DFT results

* adsorbate-free Ir(111), surface Ir atom (bonded to 9 Ir, and to Si of the adsorbate; 0.1 Å above the adsorbate-free surface's top heavy atom; one of 3 alike) beside reacted SiCl2 (split into ClSi (on Ir) and Cl (on Ir)), at a coverage of 0.98/nm²: RPBE ΔSCF on r²SCAN+rVV10 geometries (remark: its lab check passed, but had no case like this; other products may be lower) core-level Ir 4f7/2 binding energy (from the Fermi level, calibrated to one measured line) 60.40 eV, core-level Ir 4f7/2 binding-energy shift (relative to the substrate's own line) -0.41 eV